{"formula": "AgRuH2Cl8", "sg": "P-1, No. 2", "xc": "HSE06", "calculated band gap [eV]": 0.76}
{"formula": "Mo4Ru", "sg": "C2/m", "xc": "r2SCAN", "hydrostatic bulk modulus [GPa]": 273}